Within DFT-r2SCAN, NiIr2Se4 (space group C2/m) is found to have a shortest bond length from Ir to its first coordination sphere of 2.464 angstrom and a first-shell Ir bond distance (max.) of 2.772 angstrom.
IrNi5 (space group C2/m) was studied in DFT-PBEsol, where its shortest bond length from Ir to its first coordination sphere equals 2.500 angstrom and its first-shell Ir bond distance (max.) equals 2.513 angstrom.